Simulation summary

* KAuO2 (Pmmm): DFT-HSE06 computed bandgap 2.9 eV
* HoRhO3 perovskite: DFT-HSE06 (remark: 4f levels left out) computed bandgap 2.7 eV
* K2Na3SiP3 (Pnma): HSE06+D3 computed bandgap 1.5 eV
* Ba2NbS4 (barium niobium sulfide) (I4/mmm): DFT-r2SCAN computed bandgap 0.0 eV
* La10C4I15 (P-1): r2SCAN+rVV10 computed bandgap 0.0 eV
* CaHgO2 (calcium mercury oxide) (R-3m): DFT-HSE06 computed bandgap 3.8 eV
* AgMgInSe3 (silver magnesium indium selenide) (Cm): DFT-HSE06 computed bandgap 1.2 eV
* indium monoxide (InO) (I4/mmm): r2SCANh computed bandgap 1.7 eV